Simulation summary

HSE06 gives BaSr4Ta4O15 (P3m1, No. 156) a cell volume per atom of 13.6 Å3/atom.
r²SCAN+rVV10 predicts that Sc2Mn3Cd4 (Fmmm) has a cell volume per atom of 19.1 Å3/atom.
PBEsol predicts that Sc3Ru2Ni (P4/mmm, No. 123) has a cell volume per atom of 15.7 Å3/atom.
SevenNet-0 (machine-learned potential) predicts that AgAu5 (P-1, No. 2) has a cell volume per atom of 18.1 Å3/atom.
SevenNet-l3i5 (machine-learned potential) gives MgHf2Ni4Al (P-3m1) a cell volume per atom of 15.1 Å3/atom.
r²SCAN+SOC predicts that Ga13CN (R3m, No. 160) has a cell volume per atom of 19.1 Å3/atom.
HSE06 gives HfGe (Fm-3m) a cell volume per atom of 19.7 Å3/atom.
PBEsol gives Sr4Sn2Sb3P (Cm) a cell volume per atom of 32.0 Å3/atom.